We ran harmonic transition-state theory on optB88-vdW//rev-vdW-DF2 on the reaction HCOOH* → HCO* + OH* on Ir(211) precovered with 9.1 CO per nm² (1.09 nm² cell) (remark: the same calculation in rev-vdW-DF2 missed its lab check on clean surfaces' barriers) and found that its log₁₀ of the forward rate constant kf (s⁻¹) at 200 °C is 0.8, its log₁₀ of the forward rate constant kf (s⁻¹) at 300 °C is 3.0, its log₁₀ of the forward rate constant kf (s⁻¹) at 400 °C is 4.5, its base-10 logarithm of the per-site reverse rate constant in s⁻¹ at 300 °C and unit coverages is 7.0 and its log10 γ (reaction probability per gas-phase collision with the surface, no blocking by the layer, 300 °C) is -9.1.
We ran harmonic transition-state theory on rev-vdW-DF2 on the reaction Rh(C2H4)2(Cp)* → Rh(C2H4)2* + (Cp)* on Rh(111) precovered with 3.8 NH per nm² (1.57 nm² of surface per periodic cell) (remark: this method missed its lab check on clean surfaces' barriers; only an estimate, as no saddle converged; may be too fast, as any rise to the separated fragments isn't counted) and found that its log₁₀ of the forward rate constant kf (s⁻¹) at 200 °C is 2.9, its log₁₀ of the forward rate constant kf (s⁻¹) at 300 °C is 4.6 and its log₁₀ of the forward rate constant kf (s⁻¹) at 400 °C is 5.8.
When the reaction Ru(CH3CH)Cp(CO)2* → RuCp(CO)2* + CH3CH* on Ru(10-11) is calculated with harmonic transition-state theory on RPBE//rev-vdW-DF2 (remark: an adsorbate's ring lies on the surface, and has nearly left its metal; a lower path, on which other bonds change too, may exist), the log₁₀ of the forward rate constant kf (s⁻¹) at 200 °C is 11.3, the log₁₀ of the forward rate constant kf (s⁻¹) at 300 °C is 11.7 and the log₁₀ of the forward rate constant kf (s⁻¹) at 400 °C is 11.9.